DFT results

At the rev-vdW-DF2 level, the reaction of adsorbed NH3 with adsorbed O to give adsorbed NH2 and adsorbed OH on Ni-terminated δ-Ni2Si(100), indexed with b < a < c (remark: not checked against measurements) shows a Δ_rE for separately adsorbed species of 0.04 eV.
At the r2SCAN+rVV10//rev-vdW-DF2 level, the reaction of adsorbed SiH4 with adsorbed F to give adsorbed SiH3 and HF on silicon-terminated PtSi(011) (lattice constants b < a < c) (remark: the same calculation in rev-vdW-DF2 missed its lab check) shows an activation energy relative to the separately adsorbed reactants of 1.88 eV.
At the r2SCAN level, a Zn atom (bonded to 4 O at 1.92 to 2.08 Å) in non-crystalline InGaZnO4 (quenched sample no. 7, free of defects) (remark: such values missed their lab check; a learned potential made the glass) shows a ⁶⁷Zn NMR quadrupolar coupling parameter C_Q of 17.6 MHz and an EFG tensor asymmetry of 0.19.
According to one-shot HSE06 on r2SCAN+rVV10 orbitals and geometries, an isolated slab with 8 metal-atom layers built from bulk Fm-3m HfO2 in the (110) orientation (adsorbate density 2 H2O/36 Å² on each face) (remark: not checked against measurements; the film left that phase as it relaxed, and what it became depends on the search; sensitive to the arrangement of H; the k-mesh can miss a band edge) has an ionization energy averaged over both surfaces of 6.58 eV, an E_vac − E_CBM averaged over both faces of 0.76 eV and a calculated energy gap (counting any surface states) of 5.82 eV.
According to transition-state theory on ωB97M(2)//PBE0-D3(BJ), the gas-phase reaction GaCl2(NHiPr) → GaHCl2 + HN=CMe2 (remark: not checked against measurements) has a base-10 logarithm of the high-pressure limiting rate constant (in s⁻¹) at 200 °C of -3.9, a base-10 logarithm of the high-pressure limiting rate constant (in s⁻¹) at 300 °C of -0.9 and a base-10 logarithm of the high-pressure limiting rate constant (in s⁻¹) at 400 °C of 1.2.
At the HSE06 level, interstitial N in hexagonal La2O3 (P-3m1) shows a nearest-neighbour N–O distance, charge state +3 of 1.25 Å, a nearest-neighbour N–O distance, charge state +2 of 1.36 Å, a nearest-neighbour N–O distance, charge state +1 of 1.25 Å, a nearest-neighbour N–O distance, charge state 0 of 1.34 Å and a nearest-neighbour N–O distance, charge state -1 of 1.40 Å.
At the PBEsol ΔSCF on r2SCAN+rVV10 geometries level, a C atom (bonded to 3 H and Au; one of 3 alike) of gaseous trimethyl(trimethylphosphine)gold (AuMe3(PMe3)) (free molecule) (remark: its lab check passed, but lacked some of these elements) shows a C 1s binding energy (referenced to the vacuum level, calibrated to one measured line) of 288.77 eV and a XPS chemical shift of C 1s vs. C bonded to 4 H in CH4(g) of -2.07 eV.
At the ωB97M-V without VV10//ωB97X-D3(BJ) level, gaseous Ni(CO)3(PMe3) (name: tricarbonyl(trimethylphosphine)nickel) shows a dipole moment of 4.11 D.
According to r2SCAN + a Boltzmann size-effect model, cubic Laves phase Al2Ca ((110) single crystal, transport along [1-10], fully diffuse surface scattering (p = 0)) (remark: not checked against measurements; its bulk resistivity comes from a calculation that missed its lab check) has a thin-film resistivity at 295 K and 5 nm thickness of 17.7 uOhm cm, a thin-film resistivity at 295 K and 10 nm thickness of 14.1 uOhm cm and a thin-film resistivity at 295 K and 20 nm thickness of 12.0 uOhm cm.
According to B2GP-PLYP-D3(BJ)//ωB97X-D3(BJ), dissociative electron attachment to gas-phase P(NH2) giving NH2⁻ and P (remark: not checked against measurements; a ground state's spin is unsure) has a thermodynamic threshold (T = 0 K) of 2.43 eV.
According to r2SCAN+rVV10, a shorted metal-insulator-metal capacitor with VN(110) electrodes and a wurtzite AlN(0001) dielectric (8 cation monolayers, single-domain state, abrupt contacts to rs-VN strained onto the film) (remark: not checked against measurements) has a second in-plane principal strain ε_2 of the electrode lattice-matched to the film (tension positive) of -7.3 % and a max. principal electrode strain for lattice matching to the film (tensile > 0) of -5.4 %.
According to ωB97M-V//PBE0-D3(BJ), gaseous Ga(NMe2) has a spin multiplicity 2S+1 of the electronic ground state of 1.
According to ωB97X-D3(BJ), the gas-phase ligand exchange WH2Cp2 + SiH2Cl2 → WHCp2Cl + SiH3Cl has an activation entropy ΔS‡ at 298 K and 1 bar for the singlet pathway from isolated reactants of -159.5 J/(mol K) and a ΔZPVE from the separated reactants to the singlet TS of 2.4 kJ mol⁻¹.
At the HISS level, a near-interface V_N in a pseudomorphic Al0.5Ga0.5N/GaN(0001) heterostructure (1.0 Å into the Al0.5Ga0.5N from interface 1, the Ga face, (0001), of GaN against Al0.5Ga0.5N, at a site bonded to 1 Al + 3 Ga, Fermi level at the VBM of GaN, against N2 molecules) (remark: one site in one model; not checked against measurements) shows a defect formation energy in charge state +3 of -0.43 eV, a defect formation energy in charge state +2 of 0.50 eV, a defect formation energy in charge state +1 of 1.39 eV, a defect formation energy in charge state 0 of 5.07 eV and a defect formation energy in charge state -1 of 8.91 eV.
At the r2SCAN level, an O atom (bonded to 3 In and 1 Zn; 3.80 Å from the defect) at interstitial H (charge +1; as a hydroxyl; nearest metals In at 2.5 Å, In at 2.7 Å, In at 2.8 Å, In at 2.8 Å and In at 2.9 Å) in amorphous In-Zn mixed oxide with a molar In-to-Zn ratio of 5:1 (remark: such values missed their lab check; a learned potential made the glass) shows a nuclear quadrupole coupling constant C_Q of ¹⁷O of -3.02 MHz and an EFG tensor asymmetry of 0.44.
According to ωB97M-V/SMD//B3LYP-D4, the aqueous cleavage of the Si-O bond of Si(CH=CH2)(OH)2-OSiH3 (a cluster model of a low-k film or a silane's monolayer) by HF (3 further explicit waters, etchant at 1 mol/L, associative path) (remark: this method missed its lab check) has an electronic energy change from the isolated reactants to the product complex of -50.7 kJ mol⁻¹.